Computed values

At the PBEsol level, MgV2S6 in C2/m (-3% equibiaxial strain in (001)) shows a V/N of 21 Å³/atom.
At the HSE06 level, Hg5ZnS5Te in Cm (constrained to the Pb5ZnS5Te lattice) shows a calculated band gap Eg of 0.7 eV.
At the r²SCAN level, Sc3InN4 in Cmmm shows a calculated density of 5.386 g/cc, an average nearest-neighbor distance ⟨dNN⟩ of 2.251 angstrom, an a-axis length of 6.404 angstrom, a lattice parameter b of 9.132 angstrom, a length of lattice vector c of 3.223 angstrom and an average distance from the In site to its 6 nearest neighbors of 2.316 angstrom.
At the PET-OMat-S (machine-learned potential) level, monoclinic copper germanium sulfide (-0.75% equibiaxial strain in (001)) (remark: without LO-TO splitting) shows a highest Γ-point phonon frequency of 380 cm^-1.
According to r²SCAN, Sc3ZnC in P63/m has a V/N of 18 Å³/atom.
At the r²SCAN level, NaYBi2O6 in R3 shows a conduction-band effective mass of 0.56 m0.
According to PET-OMAD-S (machine-learned potential), La3Au3SbP2H3 in R3 has a Hill shear modulus of 39.44 GPa, an isotropic Young's modulus in the Voigt–Reuss–Hill (VRH) scheme of 101.8 GPa, a second-order elastic constant C11 of 157.4 GPa, a second-order elastic constant C12 of 67.53 GPa, a second-order elastic constant C13 of 50.93 GPa and a second-order elastic constant C33 of 99.48 GPa.
At the HSE06 level, BeCu2Br3Cl in Cm (remark: doubtful: it includes the strain energy of another functional's geometry) shows a mixing energy relative to BeCu2Cl4 and BeCu2Br4 in the I-42m structure of 2.241 meV atom⁻¹.
At the MACE-MPA-0 (machine-learned potential) level, LaPt2Zn2 in P4/mmm shows a Hill shear modulus of 29.35 GPa, an isotropic Young's modulus in the Voigt–Reuss–Hill (VRH) scheme of 79.94 GPa, a second-order elastic constant C11 of 136.4 GPa, a second-order elastic constant C12 of 46.51 GPa, a second-order elastic constant C13 of 87.22 GPa and a second-order elastic constant C33 of 199.3 GPa.
At the r2SCAN+rVV10 level, MgZn3Zr4Rh4 in I4mm (-1.6% strain applied along the [001] axis) shows a density of states N(E) averaged over approximately EF ± 0.4 eV of 0.575 states/eV per atom, a strain energy Es of 1.793 meV atom⁻¹ and a uniaxial stress (tension positive) of -2.346 GPa.
According to MS1, Co2SbAsS2 in P21 has a V/N of 15 Å³/atom.
At the PBEsol level, Ta2Nb2CN3 in Amm2 shows a ΔHf of -1.1 eV/atom.